DFT results

compound	space group	case	functional	result
tetragonal NaFeP	P4/nmm, tetragonal	-	r²SCAN-L	density of states within about 0.2 eV of the Fermi level 0.391 states/eV per atom
Al4SiN2S	Fmm2	-	TASK	density of states within about 0.4 eV of the Fermi level 0.149 states/eV per atom
monoclinic PbSnS₂	C2/m, monoclinic	neutral Sn monovacancy (site 1 of 3), 48-atom simulation cell	optB88-vdW	calculated gap between filled and empty levels 0.000 eV
La3Mn2Sb3O14	R-3m	Ge substituting for Sb, 1 in 6	r²SCAN+rVV10	calculated widest gap near the Fermi level 0.743 eV; calculated gap between filled and empty levels 0.000 eV
monoclinic Ru₂Si(100) surface	C2/m, monoclinic	film thickness 4.9 Å	PBEsol	surface energy 3.06 J/m2
barium	-	film, in (0001) orientation,, about 14 Å thick, with europium in place of the outermost barium	HSE06	net moment 3.85 μB/atom
Rb2CdF4	I4/mmm	-	LDA (VWN)	mean electron mass 0.50 m_e
Ni2InTe	Pbcm	-	r²SCAN+rVV10	density of states within about 0.4 eV of the Fermi level 0.560 states/eV per atom
monoclinic Zr₃TiTe₈	C2/m, monoclinic	neutral Te monovacancy (site 1 of 4), 24-atom simulation cell	PBEsol+DMFT	largest lasting moment of a d shell in the paramagnet 0.732 μB; largest instantaneous moment of a d shell 1.678 μB
Ba4Mg4Al3Ga	I4mm	-	PBEsol	volume 30.7 Å³/atom
trigonal TiSiC₂(112̄0) surface	P3m1, trigonal	film thickness 6.5 Å	r²SCAN	surface energy 2.05 J/m2
tetragonal PdNiCu₄	P4/mmm, tetragonal	-	r²SCAN	energy of formation -0.01 eV/atom